First-principles data

AsBa$_{2}$InSb (No. 11) by r2SCAN+rVV10 => Ba 5d contribution to N(E$_{F}$) in states per eV per Ba atom 0.35, In 5s contribution to N(E$_{F}$) in states per eV per In atom 0.20, In 5p contribution to N(E$_{F}$) in states per eV per In atom 0.56, Sb 5s contribution to N(E$_{F}$) in states per eV per Sb atom 0.014, Sb 5p contribution to N(E$_{F}$) in states per eV per Sb atom 0.62, As 4s contribution to N(E$_{F}$) in states per eV per As atom 0.006
CuGa$_{4}$PtY$_{2}$ (No. 38) by r²SCAN => Y 4d contribution to N(E$_{F}$) in states per eV per Y atom 0.50, Pt 5d contribution to N(E$_{F}$) in states per eV per Pt atom 0.13, Cu 3d contribution to N(E$_{F}$) in states per eV per Cu atom 0.084, Ga 4s contribution to N(E$_{F}$) in states per eV per Ga atom 0.023, Ga 4p contribution to N(E$_{F}$) in states per eV per Ga atom 0.17
Ga$_{4}$Si$_{2}$Y$_{3}$ (No. 12) by r²SCAN => Y 4d contribution to N(E$_{F}$) in states per eV per Y atom 0.47, Ga 4s contribution to N(E$_{F}$) in states per eV per Ga atom 0.011, Ga 4p contribution to N(E$_{F}$) in states per eV per Ga atom 0.11, Si 3p contribution to N(E$_{F}$) in states per eV per Si atom 0.090
AuGaScZn (No. 216) by r²SCAN => Sc 3d contribution to N(E$_{F}$) in states per eV per Sc atom 0.44, Au 5d contribution to N(E$_{F}$) in states per eV per Au atom 0.065, Zn 3d contribution to N(E$_{F}$) in states per eV per Zn atom 0.008, Ga 4s contribution to N(E$_{F}$) in states per eV per Ga atom 0.036, Ga 4p contribution to N(E$_{F}$) in states per eV per Ga atom 0.27
Al$_{2}$AuNi$_{3}$ (No. 123) by r²SCAN => Ni 3d contribution to N(E$_{F}$) in states per eV per Ni atom 0.59, Au 5d contribution to N(E$_{F}$) in states per eV per Au atom 0.11, Al 3p contribution to N(E$_{F}$) in states per eV per Al atom 0.27
La$_{4}$NiTe$_{3}$ (No. 65) by r2SCAN+rVV10 => La 5d contribution to N(E$_{F}$) in states per eV per La atom 0.95, La 4f contribution to N(E$_{F}$) in states per eV per La atom 0.098, Ni 3d contribution to N(E$_{F}$) in states per eV per Ni atom 0.25, Te 5s contribution to N(E$_{F}$) in states per eV per Te atom 0.005, Te 5p contribution to N(E$_{F}$) in states per eV per Te atom 0.087
AgBaPdSn$_{2}$ (No. 129) by r²SCAN => Ba 5d contribution to N(E$_{F}$) in states per eV per Ba atom 0.53, Pd 4d contribution to N(E$_{F}$) in states per eV per Pd atom 0.24, Ag 4d contribution to N(E$_{F}$) in states per eV per Ag atom 0.079, Sn 5s contribution to N(E$_{F}$) in states per eV per Sn atom 0.052, Sn 5p contribution to N(E$_{F}$) in states per eV per Sn atom 0.64
Ag$_{3}$La$_{2}$Y (No. 123) by r²SCAN => La 5d contribution to N(E$_{F}$) in states per eV per La atom 1.16, La 4f contribution to N(E$_{F}$) in states per eV per La atom 0.11, Y 4d contribution to N(E$_{F}$) in states per eV per Y atom 0.79, Ag 4d contribution to N(E$_{F}$) in states per eV per Ag atom 0.065
PrPtSn (No. 189) by r²SCAN => Pr 5d contribution to N(E$_{F}$) in states per eV per Pr atom 0.38, Pt 5d contribution to N(E$_{F}$) in states per eV per Pt atom 0.13, Sn 5s contribution to N(E$_{F}$) in states per eV per Sn atom 0.030, Sn 5p contribution to N(E$_{F}$) in states per eV per Sn atom 0.15
HfMn$_{4}$Nb (No. 216) by r²SCAN => Hf 5d contribution to N(E$_{F}$) in states per eV per Hf atom 0.48, Nb 4d contribution to N(E$_{F}$) in states per eV per Nb atom 0.62, Mn 3d contribution to N(E$_{F}$) in states per eV per Mn atom 0.37
La2Os2Ge2C (C2/m) by r²SCAN => La 5d contribution to N(E$_{F}$) in states per eV per La atom 0.62, La 4f contribution to N(E$_{F}$) in states per eV per La atom 0.076, Os 5d contribution to N(E$_{F}$) in states per eV per Os atom 0.57, Ge 4s contribution to N(E$_{F}$) in states per eV per Ge atom 0.026, Ge 4p contribution to N(E$_{F}$) in states per eV per Ge atom 0.24, C 2p contribution to N(E$_{F}$) in states per eV per C atom 0.11
Al$_{3}$Pd$_{2}$RhZr$_{3}$ (No. 189) by r²SCAN => Zr 4d contribution to N(E$_{F}$) in states per eV per Zr atom 0.90, Rh 4d contribution to N(E$_{F}$) in states per eV per Rh atom 0.30, Pd 4d contribution to N(E$_{F}$) in states per eV per Pd atom 0.19, Al 3p contribution to N(E$_{F}$) in states per eV per Al atom 0.38
Co$_{4}$Fe (No. 139) by r²SCAN => Fe 3d contribution to N(E$_{F}$) in states per eV per Fe atom 0.39, Co 3d contribution to N(E$_{F}$) in states per eV per Co atom 0.77
BiPbRb (No. 44) by r2SCAN+rVV10 => Pb 6s contribution to N(E$_{F}$) in states per eV per Pb atom 0.025, Pb 6p contribution to N(E$_{F}$) in states per eV per Pb atom 0.24, Bi 6s contribution to N(E$_{F}$) in states per eV per Bi atom 0.016, Bi 6p contribution to N(E$_{F}$) in states per eV per Bi atom 0.24
As$_{2}$Co$_{3}$Zr (No. 12) by r²SCAN => Zr 4d contribution to N(E$_{F}$) in states per eV per Zr atom 0.34, Co 3d contribution to N(E$_{F}$) in states per eV per Co atom 0.54, As 4s contribution to N(E$_{F}$) in states per eV per As atom 0.009, As 4p contribution to N(E$_{F}$) in states per eV per As atom 0.11
SrGe2 (P63mc) by r²SCAN => Sr 4d contribution to N(E$_{F}$) in states per eV per Sr atom 0.070, Ge 4s contribution to N(E$_{F}$) in states per eV per Ge atom 0.022, Ge 4p contribution to N(E$_{F}$) in states per eV per Ge atom 0.050
NiPt$_{6}$Rh$_{2}$ (No. 12) by r²SCAN => Ni 3d contribution to N(E$_{F}$) in states per eV per Ni atom 0.64, Rh 4d contribution to N(E$_{F}$) in states per eV per Rh atom 1.46, Pt 5d contribution to N(E$_{F}$) in states per eV per Pt atom 0.93
Ca$_{2}$Fe$_{2}$O$_{7}$ (No. 74) by r2SCAN+U => Ca 3d contribution to N(E$_{F}$) in states per eV per Ca atom 0.014, Fe 3d contribution to N(E$_{F}$) in states per eV per Fe atom 0.071, O 2p contribution to N(E$_{F}$) in states per eV per O atom 0.23
LaPd6Au (P4/mmm) by r²SCAN => La 5d contribution to N(E$_{F}$) in states per eV per La atom 0.26, La 4f contribution to N(E$_{F}$) in states per eV per La atom 0.022, Pd 4d contribution to N(E$_{F}$) in states per eV per Pd atom 0.58, Au 5d contribution to N(E$_{F}$) in states per eV per Au atom 0.20
In$_{2}$RhRu (No. 123) by r²SCAN => Ru 4d contribution to N(E$_{F}$) in states per eV per Ru atom 0.69, Rh 4d contribution to N(E$_{F}$) in states per eV per Rh atom 0.53, In 5s contribution to N(E$_{F}$) in states per eV per In atom 0.007, In 5p contribution to N(E$_{F}$) in states per eV per In atom 0.10
Sr2Zn3InGe4 (P-4m2) by r²SCAN => Sr 4d contribution to N(E$_{F}$) in states per eV per Sr atom 0.12, Zn 3d contribution to N(E$_{F}$) in states per eV per Zn atom 0.008, In 5s contribution to N(E$_{F}$) in states per eV per In atom 0.10, In 5p contribution to N(E$_{F}$) in states per eV per In atom 0.081, Ge 4s contribution to N(E$_{F}$) in states per eV per Ge atom 0.032, Ge 4p contribution to N(E$_{F}$) in states per eV per Ge atom 0.22
Ba$_{2}$N$_{2}$Si (No. 64) by r²SCAN => Ba 5d contribution to N(E$_{F}$) in states per eV per Ba atom 0.062, Si 3p contribution to N(E$_{F}$) in states per eV per Si atom 0.092, N 2p contribution to N(E$_{F}$) in states per eV per N atom 0.065
Pt$_{2}$RhSc$_{8}$ (No. 12) by r²SCAN => Sc 3d contribution to N(E$_{F}$) in states per eV per Sc atom 0.78, Pt 5d contribution to N(E$_{F}$) in states per eV per Pt atom 0.12, Rh 4d contribution to N(E$_{F}$) in states per eV per Rh atom 0.14
Cu$_{3}$Y (No. 59) by r²SCAN => Y 4d contribution to N(E$_{F}$) in states per eV per Y atom 1.16, Cu 3d contribution to N(E$_{F}$) in states per eV per Cu atom 0.12